Computed values

At the r²SCAN level, trigonal BaPtTeO6 in P312, no. 149 shows an elastic constant C33 of 120.4 GPa, an elastic constant C44 of 36.91 GPa, a Poisson's ratio (Hill average) of 0.327, a longitudinal speed of sound in a polycrystal of 4.871 km/s, a transverse speed of sound in a polycrystal of 2.468 km/s and an elastic Debye temperature of 330.4 K.
At the r²SCAN level, orthorhombic Sc4S3 in Cmmm, no. 65 (strained +1.12% in shear between [010] and [100]) shows a density of states within about 0.2 eV of the Fermi level of 0.487 states/eV per atom, an energy relative to the unstrained cell of 0.312 meV/atom and a shear stress of 0.464 GPa.